Relaxed structures from a DFT study of a neutral Be atom on Ga's site in H-covered GaP(001)-2×2

They can include metastable forms and reference structures, such as a clean host or a free molecule. Learned potentials proposed many of the starting structures, and made any amorphous part.

A slab (BeGa55H16P64, net moment 1 μB), relaxed in r2SCAN+rVV10 with the first 28 atoms held:
136
Lattice="10.8736 0 0 0 10.8736 0 0 0 32.5" pbc="T T F"
H 0.59 0.59 6
H 6.027 0.59 6
H 2.128 2.128 6
H 7.565 2.128 6
H 4.846 4.846 6
H 10.283 4.846 6
H 0.59 6.027 6
H 6.027 6.027 6
H 2.128 7.565 6
H 7.565 7.565 6
H 4.846 10.283 6
H 10.283 10.283 6
P 1.359 1.359 6.929
P 6.796 1.359 6.929
P 4.078 4.078 6.929
P 9.514 4.078 6.929
P 1.359 6.796 6.929
P 6.796 6.796 6.929
P 4.078 9.514 6.929
P 9.514 9.514 6.929
Ga 2.718 0 8.288
Ga 8.155 0 8.288
Ga 0 2.718 8.288
Ga 5.437 2.718 8.288
Ga 2.718 5.437 8.288
Ga 8.155 5.437 8.288
Ga 0 8.155 8.288
Ga 5.437 8.155 8.288
P 4.072 1.39 9.646
P 9.504 1.394 9.646
P 1.39 4.072 9.646
P 6.831 4.068 9.646
P 4.068 6.83 9.646
P 9.508 6.827 9.646
P 1.394 9.504 9.646
P 6.827 9.509 9.646
Ga 0.027 0.027 10.974
Ga 5.464 0.028 10.988
Ga 2.776 2.776 11.027
Ga 8.212 2.776 11.039
Ga 0.028 5.465 10.987
Ga 5.464 5.463 10.974
Ga 2.775 8.212 11.039
Ga 8.212 8.213 11.027
P 1.393 1.393 12.338
P 6.83 6.83 12.337
P 6.83 1.394 12.359
P 4.129 4.127 12.374
P 9.564 4.128 12.392
P 1.393 6.83 12.359
P 4.128 9.565 12.392
P 9.565 9.565 12.373
Ga 8.197 0.04 13.725
Ga 2.745 0.055 13.724
Ga 0.054 2.745 13.723
Ga 5.477 2.759 13.728
Ga 2.761 5.477 13.725
Ga 8.182 5.492 13.724
Ga 0.039 8.197 13.726
Ga 5.491 8.182 13.723
P 4.103 1.411 15.087
P 9.565 1.392 15.084
P 1.414 4.104 15.081
P 6.829 4.13 15.085
P 4.129 6.828 15.084
P 9.539 6.852 15.085
P 6.85 9.54 15.082
P 1.391 9.566 15.084
Ga 5.476 0.033 16.408
Ga 8.2 2.764 16.413
Ga 0.038 5.474 16.404
Ga 2.763 8.2 16.411
Ga 0.04 0.041 16.475
Ga 2.76 2.763 16.478
Ga 5.478 5.478 16.476
Ga 8.196 8.2 16.48
P 6.834 1.4 17.746
P 1.399 6.836 17.746
P 1.399 1.402 17.85
P 4.12 4.12 17.849
P 9.558 4.121 17.759
P 4.121 9.549 17.763
P 6.835 6.84 17.854
P 9.554 9.559 17.851
Ga 2.8 0.014 19.159
Ga 8.157 0.082 19.157
Ga 5.511 2.721 19.158
Ga 0.006 2.795 19.167
Ga 8.232 5.448 19.163
Ga 2.726 5.517 19.154
Ga 0.073 8.156 19.152
Ga 5.443 8.225 19.18
P 4.179 1.345 20.527
P 9.486 1.466 20.522
P 6.892 4.06 20.512
P 1.355 4.179 20.518
P 9.612 6.786 20.524
P 4.061 6.87 20.539
P 1.455 9.501 20.502
P 6.777 9.627 20.523
Ga 0.027 0.028 21.691
Ga 2.782 2.782 21.722
Ga 5.477 5.438 21.743
Ga 8.188 8.207 21.711
Ga 8.165 2.759 22.044
Ga 0.052 5.476 22.027
Ga 2.748 8.205 22.014
Ga 5.512 0.079 22.056
P 1.374 1.417 22.969
P 6.836 6.838 22.997
P 9.54 9.573 23.007
P 4.163 4.042 23.09
P 4.132 9.543 23.441
P 6.78 1.486 23.519
P 9.546 4.136 23.452
P 1.401 6.854 23.458
Ga 2.659 0.206 24.504
Be 5.42 2.964 24.51
Ga 8.377 0.022 24.556
Ga 0.074 2.547 24.557
Ga 3.009 5.456 24.568
Ga 8.111 5.696 24.592
Ga 5.551 7.969 24.588
Ga 10.684 8.272 24.575
P 3.681 2.074 25.533
P 2.011 3.532 25.642
P 6.195 4.684 25.628
P 7.464 8.948 25.687
P 0.757 10.217 25.694
P 10.058 0.904 25.996
P 4.669 6.295 26.011
P 9.028 7.374 26.004
H 1.831 3.675 27.04
H 6.56 4.365 26.957
H 7.123 9.277 27.02
H 1.125 9.9 27.022

A slab (BeGa55H16P64), relaxed in r2SCAN+rVV10 with the first 28 atoms held:
136
Lattice="10.8736 0 0 0 10.8736 0 0 0 32.5" pbc="T T F"
H 0.59 0.59 6
H 6.027 0.59 6
H 2.128 2.128 6
H 7.565 2.128 6
H 4.846 4.846 6
H 10.283 4.846 6
H 0.59 6.027 6
H 6.027 6.027 6
H 2.128 7.565 6
H 7.565 7.565 6
H 4.846 10.283 6
H 10.283 10.283 6
P 1.359 1.359 6.929
P 6.796 1.359 6.929
P 4.078 4.078 6.929
P 9.514 4.078 6.929
P 1.359 6.796 6.929
P 6.796 6.796 6.929
P 4.078 9.514 6.929
P 9.514 9.514 6.929
Ga 2.718 0 8.288
Ga 8.155 0 8.288
Ga 0 2.718 8.288
Ga 5.437 2.718 8.288
Ga 2.718 5.437 8.288
Ga 8.155 5.437 8.288
Ga 0 8.155 8.288
Ga 5.437 8.155 8.288
P 4.072 1.389 9.645
P 9.505 1.393 9.646
P 1.389 4.072 9.645
P 6.829 4.069 9.646
P 4.069 6.829 9.646
P 9.509 6.826 9.645
P 1.393 9.505 9.646
P 6.826 9.509 9.645
Ga 0.026 0.026 10.977
Ga 5.463 0.026 10.989
Ga 2.773 2.773 11.027
Ga 8.209 2.773 11.039
Ga 0.026 5.462 10.989
Ga 5.463 5.462 10.979
Ga 2.773 8.21 11.039
Ga 8.209 8.209 11.027
P 1.392 1.392 12.34
P 6.829 6.829 12.342
P 6.828 1.391 12.358
P 4.125 4.125 12.375
P 9.563 4.126 12.391
P 1.391 6.828 12.358
P 4.126 9.563 12.391
P 9.562 9.562 12.373
Ga 8.194 0.037 13.727
Ga 2.745 0.052 13.726
Ga 0.051 2.744 13.726
Ga 5.473 2.756 13.728
Ga 2.756 5.474 13.728
Ga 8.182 5.488 13.728
Ga 0.036 8.193 13.727
Ga 5.487 8.181 13.728
P 4.103 1.408 15.089
P 9.561 1.389 15.084
P 1.409 4.103 15.086
P 6.825 4.126 15.082
P 4.126 6.825 15.085
P 9.542 6.847 15.089
P 6.847 9.541 15.086
P 1.389 9.561 15.082
Ga 5.474 0.035 16.42
Ga 8.194 2.76 16.414
Ga 0.037 5.472 16.42
Ga 2.758 8.196 16.414
Ga 0.037 0.035 16.471
Ga 2.762 2.764 16.481
Ga 5.474 5.472 16.478
Ga 8.19 8.192 16.481
P 1.398 1.397 17.843
P 6.829 1.41 17.759
P 9.541 4.122 17.764
P 1.41 6.829 17.76
P 4.122 9.54 17.764
P 9.553 9.553 17.847
P 4.118 4.117 17.854
P 6.833 6.833 17.85
Ga 2.799 0.008 19.152
Ga 8.157 0.077 19.151
Ga 0.001 2.792 19.152
Ga 5.532 2.756 19.186
Ga 8.193 5.42 19.186
Ga 2.763 5.538 19.186
Ga 0.07 8.15 19.152
Ga 5.414 8.186 19.186
P 4.173 1.351 20.515
P 9.488 1.462 20.516
P 1.352 4.171 20.497
P 9.6 6.778 20.515
P 1.46 9.491 20.498
P 6.779 9.599 20.497
P 6.795 4.155 20.581
P 4.154 6.797 20.599
Ga 0.044 0.033 21.691
Ga 2.792 2.804 21.722
Be 5.482 5.468 21.703
Ga 8.147 8.16 21.722
Ga 5.487 0.028 21.997
Ga 8.146 2.805 21.971
Ga 0.049 5.464 21.997
Ga 2.784 8.168 21.968
P 4.209 4.204 22.902
P 6.747 6.743 22.901
P 1.408 1.408 22.975
P 9.543 9.543 22.976
P 6.836 1.406 23.44
P 9.545 4.115 23.441
P 1.406 6.835 23.439
P 4.116 9.545 23.439
Ga 2.701 0.259 24.54
Ga 0.1 2.541 24.541
Ga 5.241 2.853 24.497
Ga 3.015 5.405 24.497
Ga 8.098 5.711 24.496
Ga 5.546 7.938 24.497
Ga 10.693 8.25 24.541
Ga 8.411 10.852 24.541
P 2.054 3.484 25.667
P 6.189 4.763 25.696
P 7.468 8.899 25.667
P 0.758 10.194 25.69
P 10.076 0.876 26.001
P 3.608 1.933 25.979
P 4.636 6.316 26.005
P 9.018 7.344 25.979
H 1.724 3.84 26.996
H 6.532 4.422 27.026
H 7.112 9.229 26.996
H 1.098 9.855 27.021

A slab (BeGa55H16P64), relaxed in r2SCAN+rVV10 with the first 28 atoms held:
136
Lattice="10.8736 0 0 0 10.8736 0 0 0 32.5" pbc="T T F"
H 0.59 0.59 6
H 6.027 0.59 6
H 2.128 2.128 6
H 7.565 2.128 6
H 4.846 4.846 6
H 10.283 4.846 6
H 0.59 6.027 6
H 6.027 6.027 6
H 2.128 7.565 6
H 7.565 7.565 6
H 4.846 10.283 6
H 10.283 10.283 6
P 1.359 1.359 6.929
P 6.796 1.359 6.929
P 4.078 4.078 6.929
P 9.514 4.078 6.929
P 1.359 6.796 6.929
P 6.796 6.796 6.929
P 4.078 9.514 6.929
P 9.514 9.514 6.929
Ga 2.718 0 8.288
Ga 8.155 0 8.288
Ga 0 2.718 8.288
Ga 5.437 2.718 8.288
Ga 2.718 5.437 8.288
Ga 8.155 5.437 8.288
Ga 0 8.155 8.288
Ga 5.437 8.155 8.288
P 4.073 1.389 9.645
P 9.505 1.394 9.646
P 1.389 4.073 9.645
P 6.83 4.068 9.646
P 4.068 6.83 9.646
P 9.509 6.826 9.645
P 1.393 9.505 9.646
P 6.826 9.509 9.645
Ga 0.026 0.026 10.976
Ga 5.463 0.026 10.99
Ga 2.773 2.773 11.026
Ga 8.21 2.773 11.042
Ga 0.026 5.462 10.99
Ga 5.463 5.462 10.976
Ga 2.773 8.21 11.04
Ga 8.209 8.21 11.026
P 1.392 1.392 12.338
P 6.828 6.828 12.338
P 6.828 1.391 12.361
P 4.125 4.125 12.371
P 9.563 4.127 12.394
P 1.391 6.828 12.36
P 4.126 9.563 12.393
P 9.562 9.562 12.371
Ga 8.196 0.035 13.728
Ga 2.744 0.054 13.726
Ga 0.053 2.742 13.728
Ga 5.471 2.758 13.728
Ga 2.758 5.472 13.727
Ga 8.18 5.491 13.728
Ga 0.035 8.194 13.727
Ga 5.49 8.18 13.726
P 4.1 1.413 15.089
P 9.563 1.387 15.084
P 1.414 4.1 15.087
P 6.824 4.127 15.082
P 4.127 6.824 15.083
P 9.537 6.851 15.089
P 6.85 9.536 15.087
P 1.387 9.564 15.081
Ga 5.479 0.04 16.408
Ga 8.195 2.76 16.412
Ga 0.033 5.468 16.408
Ga 2.758 8.197 16.406
Ga 0.038 0.035 16.478
Ga 2.758 2.76 16.494
Ga 5.474 5.473 16.478
Ga 8.195 8.196 16.494
P 1.397 6.834 17.744
P 4.117 9.554 17.749
P 6.836 1.399 17.752
P 9.551 4.115 17.756
P 1.386 1.4 17.857
P 4.128 4.113 17.862
P 6.837 6.823 17.857
P 9.55 9.565 17.862
Ga 2.796 0.009 19.153
Ga 8.184 0.117 19.184
Ga 5.549 2.741 19.184
Ga 10.835 2.765 19.184
Ga 8.208 5.404 19.184
Ga 2.723 5.513 19.152
Ga 0.07 8.153 19.152
Ga 5.439 8.226 19.153
P 4.181 1.344 20.514
P 1.335 4.169 20.496
P 9.607 6.77 20.514
P 4.069 6.881 20.52
P 1.444 9.507 20.503
P 6.782 9.616 20.496
P 9.421 1.53 20.599
P 6.967 3.983 20.583
Ga 0.01 0.067 21.67
Ga 2.752 2.763 21.693
Ga 5.516 5.434 21.671
Ga 8.188 8.2 21.693
Ga 5.521 0.063 22.018
Be 8.184 2.769 21.987
Ga 0.015 5.43 22.018
Ga 2.748 8.205 22.004
P 1.394 1.395 22.981
P 4.121 4.12 22.981
P 6.831 6.831 22.981
P 9.556 9.557 22.981
P 6.909 1.48 23.367
P 9.471 4.042 23.367
P 1.39 6.825 23.447
P 4.126 9.562 23.447
Ga 8.397 0.011 24.516
Ga 2.696 0.262 24.547
Ga 0.067 2.556 24.516
Ga 5.288 2.8 24.517
Ga 2.98 5.413 24.549
Ga 8.151 5.665 24.517
Ga 5.54 7.973 24.549
Ga 10.691 8.256 24.547
P 2.033 3.471 25.683
P 6.197 4.755 25.684
P 7.482 8.919 25.683
P 0.751 10.201 25.694
P 10.069 0.883 25.99
P 3.604 1.927 25.991
P 4.643 6.31 26.009
P 9.025 7.348 25.991
H 1.704 3.813 27.015
H 6.539 4.415 27.015
H 7.141 9.249 27.015
H 1.089 9.865 27.026

A slab (BeGa55H16P64), relaxed in r2SCAN+rVV10 with the first 28 atoms held:
136
Lattice="10.8736 0 0 0 10.8736 0 0 0 32.5" pbc="T T F"
H 0.59 0.59 6
H 6.027 0.59 6
H 2.128 2.128 6
H 7.565 2.128 6
H 4.846 4.846 6
H 10.283 4.846 6
H 0.59 6.027 6
H 6.027 6.027 6
H 2.128 7.565 6
H 7.565 7.565 6
H 4.846 10.283 6
H 10.283 10.283 6
P 1.359 1.359 6.929
P 6.796 1.359 6.929
P 4.078 4.078 6.929
P 9.514 4.078 6.929
P 1.359 6.796 6.929
P 6.796 6.796 6.929
P 4.078 9.514 6.929
P 9.514 9.514 6.929
Ga 2.718 0 8.288
Ga 8.155 0 8.288
Ga 0 2.718 8.288
Ga 5.437 2.718 8.288
Ga 2.718 5.437 8.288
Ga 8.155 5.437 8.288
Ga 0 8.155 8.288
Ga 5.437 8.155 8.288
P 4.072 1.388 9.647
P 9.506 1.393 9.645
P 1.388 4.073 9.645
P 6.83 4.07 9.646
P 4.069 6.83 9.645
P 9.51 6.825 9.646
P 1.393 9.506 9.646
P 6.825 9.51 9.645
Ga 0.025 0.026 10.978
Ga 5.462 0.023 10.993
Ga 2.769 2.771 11.028
Ga 8.209 2.771 11.041
Ga 0.024 5.46 10.992
Ga 5.461 5.463 10.979
Ga 2.772 8.209 11.039
Ga 8.206 8.207 11.026
P 1.387 1.391 12.343
P 6.826 6.83 12.343
P 6.827 1.39 12.359
P 4.124 4.124 12.37
P 9.563 4.123 12.395
P 1.391 6.826 12.358
P 4.125 9.559 12.395
P 9.56 9.562 12.37
Ga 8.194 0.035 13.728
Ga 2.746 0.054 13.728
Ga 0.048 2.741 13.739
Ga 5.471 2.756 13.728
Ga 2.757 5.471 13.728
Ga 8.174 5.482 13.728
Ga 0.034 8.193 13.722
Ga 5.486 8.179 13.739
P 4.102 1.411 15.087
P 9.549 1.389 15.094
P 1.422 4.095 15.091
P 6.821 4.122 15.085
P 4.129 6.811 15.093
P 9.536 6.847 15.08
P 6.843 9.549 15.092
P 1.386 9.561 15.078
Ga 5.496 0.072 16.432
Ga 8.154 2.733 16.437
Ga 0.035 5.467 16.397
Ga 2.759 8.194 16.403
Ga 0.036 0.036 16.469
Ga 2.794 2.78 16.505
Ga 5.45 5.432 16.5
Ga 8.189 8.194 16.475
P 9.544 4.112 17.74
P 1.405 6.821 17.741
P 4.117 9.559 17.74
P 1.403 1.396 17.838
P 6.744 1.483 17.824
P 6.83 6.823 17.838
P 9.542 9.561 17.846
P 4.196 4.034 17.923
Ga 8.121 0.113 19.114
Be 5.507 2.716 19.129
Ga 10.872 2.788 19.137
Ga 2.758 5.476 19.113
Ga 0.071 8.15 19.135
Ga 5.434 8.223 19.137
Ga 2.832 0.039 19.157
Ga 8.195 5.402 19.158
P 4.257 1.423 20.418
P 6.803 3.972 20.402
P 9.488 1.452 20.501
P 1.351 4.166 20.487
P 9.599 6.765 20.496
P 4.059 6.879 20.504
P 1.461 9.504 20.48
P 6.778 9.61 20.485
Ga 2.789 2.74 21.647
Ga 5.498 5.43 21.647
Ga 0.043 0.034 21.676
Ga 8.185 8.196 21.677
Ga 5.46 0.067 21.949
Ga 8.141 2.789 21.951
Ga 0.048 5.46 21.987
Ga 2.748 8.202 21.988
P 1.41 1.399 22.958
P 4.112 4.117 22.972
P 6.829 6.818 22.957
P 9.551 9.551 22.972
P 6.827 1.401 23.428
P 9.537 4.112 23.42
P 1.394 6.835 23.437
P 4.118 9.564 23.421
Ga 2.693 0.259 24.54
Ga 0.1 2.539 24.522
Ga 5.252 2.821 24.542
Ga 2.976 5.413 24.542
Ga 8.128 5.694 24.539
Ga 5.536 7.974 24.522
Ga 10.69 8.258 24.546
Ga 8.405 10.855 24.536
P 2.028 3.48 25.673
P 6.193 4.758 25.679
P 7.465 8.916 25.667
P 0.757 10.194 25.675
P 10.071 0.885 25.974
P 3.59 1.919 25.989
P 4.633 6.324 25.983
P 9.026 7.355 25.985
H 1.682 3.813 27.004
H 6.532 4.429 27.013
H 7.116 9.25 26.997
H 1.092 9.862 27.009

A slab (BeGa55H16P64), relaxed in r2SCAN+rVV10 with the first 28 atoms held:
136
Lattice="10.8736 0 0 0 10.8736 0 0 0 32.5" pbc="T T F"
H 0.59 0.59 6
H 6.027 0.59 6
H 2.128 2.128 6
H 7.565 2.128 6
H 4.846 4.846 6
H 10.283 4.846 6
H 0.59 6.027 6
H 6.027 6.027 6
H 2.128 7.565 6
H 7.565 7.565 6
H 4.846 10.283 6
H 10.283 10.283 6
P 1.359 1.359 6.929
P 6.796 1.359 6.929
P 4.078 4.078 6.929
P 9.514 4.078 6.929
P 1.359 6.796 6.929
P 6.796 6.796 6.929
P 4.078 9.514 6.929
P 9.514 9.514 6.929
Ga 2.718 0 8.288
Ga 8.155 0 8.288
Ga 0 2.718 8.288
Ga 5.437 2.718 8.288
Ga 2.718 5.437 8.288
Ga 8.155 5.437 8.288
Ga 0 8.155 8.288
Ga 5.437 8.155 8.288
P 4.076 1.386 9.647
P 9.506 1.393 9.644
P 1.386 4.076 9.647
P 6.829 4.07 9.643
P 4.07 6.829 9.643
P 9.513 6.824 9.647
P 1.393 9.506 9.644
P 6.824 9.513 9.647
Ga 0.022 0.022 10.974
Ga 5.46 0.023 11.003
Ga 2.771 2.772 11.024
Ga 8.205 2.768 11.039
Ga 0.023 5.46 11.003
Ga 5.46 5.459 10.979
Ga 2.768 8.205 11.039
Ga 8.2 8.2 11.025
P 1.388 1.388 12.334
P 6.823 6.823 12.341
P 6.821 1.4 12.367
P 4.123 4.123 12.371
P 9.547 4.126 12.398
P 1.4 6.821 12.367
P 4.126 9.547 12.398
P 9.558 9.558 12.364
Ga 2.741 0.046 13.717
Ga 8.187 0.031 13.717
Ga 0.045 2.741 13.717
Ga 5.49 2.791 13.749
Ga 2.791 5.491 13.749
Ga 8.136 5.459 13.749
Ga 5.459 8.136 13.749
Ga 0.03 8.187 13.717
P 4.098 1.415 15.069
P 9.548 1.392 15.075
P 1.414 4.098 15.068
P 9.526 6.842 15.069
P 1.392 9.548 15.073
P 6.841 9.526 15.067
P 6.736 4.204 15.153
P 4.203 6.737 15.154
Ga 5.467 0.029 16.38
Ga 8.152 2.789 16.363
Ga 0.03 5.466 16.38
Be 5.466 5.465 16.44
Ga 2.787 8.153 16.363
Ga 0.031 0.029 16.451
Ga 2.787 2.789 16.475
Ga 8.152 8.153 16.475
P 6.827 1.397 17.722
P 9.54 4.111 17.726
P 4.195 4.194 17.742
P 6.744 6.743 17.738
P 1.397 6.826 17.722
P 4.111 9.54 17.725
P 1.4 1.4 17.819
P 9.537 9.537 17.822
Ga 2.792 -0.001 19.119
Ga 8.149 0.072 19.119
Ga 5.481 2.749 19.085
Ga 10.867 2.786 19.119
Ga 2.755 5.486 19.085
Ga 8.187 5.458 19.085
Ga 0.066 8.143 19.119
Ga 5.452 8.181 19.085
P 4.172 1.346 20.477
P 9.488 1.449 20.491
P 6.882 4.055 20.469
P 1.349 4.169 20.462
P 9.591 6.765 20.477
P 4.052 6.885 20.484
P 1.446 9.491 20.476
P 6.768 9.588 20.462
Ga 0.036 0.028 21.673
Ga 2.747 2.755 21.667
Ga 5.473 5.465 21.666
Ga 8.183 8.191 21.667
Ga 5.479 0.022 21.972
Ga 8.173 2.766 21.984
Ga 0.042 5.459 21.972
Ga 2.745 8.194 21.984
P 1.392 1.392 22.966
P 4.11 4.109 22.966
P 6.828 6.828 22.965
P 9.545 9.545 22.967
P 6.827 1.389 23.425
P 9.549 4.111 23.425
P 1.389 6.827 23.425
P 4.111 9.549 23.425
Ga 2.687 0.252 24.543
Ga 0.098 2.533 24.542
Ga 5.25 2.815 24.541
Ga 2.969 5.404 24.541
Ga 8.124 5.69 24.541
Ga 5.535 7.97 24.541
Ga 10.687 8.252 24.543
Ga 8.406 10.841 24.542
P 2.027 3.476 25.668
P 6.195 4.744 25.666
P 7.463 8.913 25.669
P 0.758 10.181 25.667
P 10.065 0.874 25.975
P 3.593 1.91 25.978
P 4.628 6.311 25.974
P 9.029 7.347 25.978
H 1.691 3.812 27
H 6.531 4.409 26.998
H 7.127 9.25 27
H 1.094 9.846 26.999

A slab (BeGa55H16P64), relaxed in r2SCAN+rVV10 with the first 28 atoms held:
136
Lattice="10.8736 0 0 0 10.8736 0 0 0 32.5" pbc="T T F"
H 0.59 0.59 6
H 6.027 0.59 6
H 2.128 2.128 6
H 7.565 2.128 6
H 4.846 4.846 6
H 10.283 4.846 6
H 0.59 6.027 6
H 6.027 6.027 6
H 2.128 7.565 6
H 7.565 7.565 6
H 4.846 10.283 6
H 10.283 10.283 6
P 1.359 1.359 6.929
P 6.796 1.359 6.929
P 4.078 4.078 6.929
P 9.514 4.078 6.929
P 1.359 6.796 6.929
P 6.796 6.796 6.929
P 4.078 9.514 6.929
P 9.514 9.514 6.929
Ga 2.718 0 8.288
Ga 8.155 0 8.288
Ga 0 2.718 8.288
Ga 5.437 2.718 8.288
Ga 2.718 5.437 8.288
Ga 8.155 5.437 8.288
Ga 0 8.155 8.288
Ga 5.437 8.155 8.288
P 4.072 1.389 9.647
P 9.507 1.392 9.644
P 1.39 4.073 9.647
P 6.829 4.07 9.643
P 4.071 6.827 9.644
P 9.51 6.827 9.647
P 1.391 9.508 9.644
P 6.825 9.509 9.647
Ga 0.022 0.023 10.98
Ga 5.464 0.027 10.992
Ga 2.767 2.767 11.035
Ga 8.205 2.768 11.039
Ga 0.018 5.455 10.992
Ga 5.46 5.459 10.98
Ga 2.768 8.205 11.033
Ga 8.204 8.204 11.035
P 1.376 1.392 12.346
P 6.829 6.813 12.347
P 6.826 1.39 12.361
P 4.133 4.117 12.377
P 9.557 4.121 12.391
P 1.388 6.825 12.354
P 4.122 9.559 12.385
P 9.554 9.57 12.377
Ga 2.738 0.049 13.717
Ga 8.213 0.068 13.75
Ga 0.007 2.714 13.749
Ga 5.504 2.776 13.75
Ga 8.151 5.444 13.749
Ga 2.753 5.464 13.716
Ga 0.026 8.189 13.717
Ga 5.485 8.174 13.717
P 4.104 1.408 15.07
P 1.398 4.095 15.067
P 4.131 6.809 15.074
P 9.531 6.835 15.069
P 6.845 9.541 15.068
P 1.372 9.567 15.072
P 9.472 1.469 15.154
P 6.905 4.035 15.152
Ga 5.505 0.067 16.402
Ga 10.866 0.066 16.427
Be 8.186 2.751 16.377
Ga 5.505 5.428 16.427
Ga 10.865 5.428 16.401
Ga 2.751 8.189 16.382
Ga 2.75 2.753 16.455
Ga 8.188 8.189 16.455
P 6.914 1.477 17.638
P 9.459 4.023 17.64
P 1.38 6.817 17.714
P 4.12 9.557 17.718
P 1.382 1.391 17.822
P 4.118 4.109 17.826
P 6.828 6.819 17.822
P 9.546 9.555 17.826
Ga 2.788 0.001 19.117
Ga 8.131 0.11 19.083
Ga 5.54 2.688 19.083
Ga 10.828 2.804 19.083
Ga 8.246 5.397 19.082
Ga 2.716 5.506 19.116
Ga 0.063 8.147 19.116
Ga 5.432 8.22 19.117
P 4.179 1.337 20.474
P 9.486 1.45 20.484
P 6.883 4.053 20.468
P 1.323 4.16 20.459
P 9.599 6.757 20.474
P 4.05 6.886 20.489
P 1.446 9.49 20.474
P 6.777 9.613 20.459
Ga 0.032 0.031 21.665
Ga 2.746 2.754 21.652
Ga 5.475 5.461 21.665
Ga 8.183 8.191 21.651
Ga 5.479 0.022 21.978
Ga 8.177 2.761 21.98
Ga 0.041 5.458 21.978
Ga 2.74 8.198 21.988
P 1.395 1.392 22.958
P 4.105 4.108 22.958
P 6.828 6.832 22.958
P 9.545 9.542 22.958
P 6.827 1.391 23.425
P 9.546 4.11 23.425
P 1.389 6.826 23.426
P 4.111 9.548 23.427
Ga 2.686 0.254 24.539
Ga 0.099 2.533 24.535
Ga 5.247 2.815 24.536
Ga 2.97 5.403 24.538
Ga 8.123 5.691 24.536
Ga 5.535 7.969 24.538
Ga 10.685 8.252 24.538
Ga 8.406 10.839 24.535
P 2.026 3.475 25.664
P 6.193 4.745 25.659
P 7.463 8.913 25.665
P 0.757 10.181 25.661
P 10.065 0.874 25.967
P 3.592 1.91 25.974
P 4.628 6.31 25.97
P 9.028 7.346 25.974
H 1.689 3.812 26.996
H 6.532 4.407 26.99
H 7.126 9.251 26.996
H 1.094 9.846 26.993

A slab (BeGa55H16P64), relaxed in r2SCAN+rVV10 with the first 28 atoms held:
136
Lattice="10.8736 0 0 0 10.8736 0 0 0 32.5" pbc="T T F"
H 0.59 0.59 6
H 6.027 0.59 6
H 2.128 2.128 6
H 7.565 2.128 6
H 4.846 4.846 6
H 10.283 4.846 6
H 0.59 6.027 6
H 6.027 6.027 6
H 2.128 7.565 6
H 7.565 7.565 6
H 4.846 10.283 6
H 10.283 10.283 6
P 1.359 1.359 6.929
P 6.796 1.359 6.929
P 4.078 4.078 6.929
P 9.514 4.078 6.929
P 1.359 6.796 6.929
P 6.796 6.796 6.929
P 4.078 9.514 6.929
P 9.514 9.514 6.929
Ga 2.718 0 8.288
Ga 8.155 0 8.288
Ga 0 2.718 8.288
Ga 5.437 2.718 8.288
Ga 2.718 5.437 8.288
Ga 8.155 5.437 8.288
Ga 0 8.155 8.288
Ga 5.437 8.155 8.288
P 4.076 1.387 9.643
P 9.499 1.396 9.647
P 1.397 4.07 9.647
P 6.827 4.072 9.641
P 4.078 6.817 9.647
P 9.513 6.823 9.64
P 1.39 9.508 9.641
P 6.817 9.524 9.646
Ga 0.018 0.024 10.97
Ga 5.478 0.057 11.015
Ga 2.798 2.785 11.041
Ga 5.433 5.418 11.001
Ga 0.02 5.45 10.983
Ga 2.768 8.198 11.025
Ga 8.194 8.201 11.012
Ga 8.162 2.74 11.055
P 1.393 1.387 12.322
P 1.395 6.811 12.346
P 6.819 6.815 12.322
P 6.739 1.468 12.425
P 4.203 4.033 12.433
P 9.545 4.115 12.37
P 4.119 9.562 12.372
P 9.543 9.564 12.355
Ga 2.768 0.077 13.718
Ga 8.147 0.061 13.674
Ga 0.039 2.732 13.696
Be 5.457 2.746 13.686
Ga 2.785 5.424 13.673
Ga 8.131 5.439 13.716
Ga 0.024 8.184 13.694
Ga 5.476 8.169 13.697
P 4.176 1.487 14.967
P 6.726 4.03 14.964
P 1.407 4.091 15.049
P 9.518 6.828 15.045
P 1.385 9.562 15.044
P 9.544 1.377 15.052
P 4.116 6.806 15.051
P 6.836 9.536 15.05
Ga 5.439 0.062 16.324
Ga 8.142 2.767 16.329
Ga 0.024 0.026 16.429
Ga 2.783 2.723 16.398
Ga 5.483 5.421 16.394
Ga 0.024 5.457 16.357
Ga 2.747 8.183 16.362
Ga 8.178 8.183 16.433
P 6.82 1.385 17.7
P 9.527 4.1 17.695
P 1.384 6.821 17.706
P 4.108 9.554 17.695
P 1.396 1.388 17.792
P 4.105 4.102 17.803
P 6.817 6.808 17.792
P 9.541 9.54 17.811
Ga 8.143 0.068 19.105
Ga 5.496 2.703 19.104
Ga 10.86 2.776 19.092
Ga 8.219 5.429 19.104
Ga 2.714 5.497 19.104
Ga 0.06 8.14 19.111
Ga 5.423 8.213 19.092
Ga 2.783 10.866 19.104
P 4.161 1.326 20.479
P 9.484 1.444 20.474
P 6.877 4.048 20.464
P 1.326 4.157 20.458
P 9.596 6.762 20.479
P 4.045 6.883 20.473
P 1.441 9.485 20.465
P 6.765 9.591 20.459
Ga 0.029 0.023 21.662
Ga 2.738 2.748 21.66
Ga 5.466 5.46 21.66
Ga 8.175 8.185 21.662
Ga 5.472 0.013 21.978
Ga 8.173 2.755 21.978
Ga 0.036 5.45 21.979
Ga 2.736 8.191 21.98
P 1.384 1.385 22.958
P 4.101 4.105 22.954
P 6.821 6.822 22.958
P 9.539 9.54 22.957
P 6.822 1.384 23.417
P 9.54 4.103 23.421
P 1.385 6.821 23.419
P 4.104 9.54 23.421
Ga 2.679 0.246 24.537
Ga 0.092 2.525 24.538
Ga 5.244 2.811 24.532
Ga 2.964 5.397 24.536
Ga 8.115 5.682 24.537
Ga 5.529 7.962 24.538
Ga 10.681 8.247 24.535
Ga 8.401 10.834 24.537
P 2.02 3.47 25.657
P 6.188 4.736 25.656
P 7.456 8.907 25.658
P 0.752 10.174 25.657
P 10.058 0.867 25.967
P 3.588 1.903 25.964
P 4.621 6.303 25.966
P 9.024 7.34 25.965
H 1.687 3.806 26.989
H 6.524 4.397 26.987
H 7.121 9.244 26.99
H 1.088 9.837 26.989
